Simulation summary

Al(C2H5)3* + CuI* → Al(C2H5)3I* + Cu* over Al/Cu-terminated η2-CuAl(001), axes labelled so that b < c < a | rev-vdW-DF2 (remark: this method missed its lab check; only an estimate, as no saddle converged; the top lies below the separated reactants or products) | activation barrier from reactants adsorbed at infinite separation 0.58 eV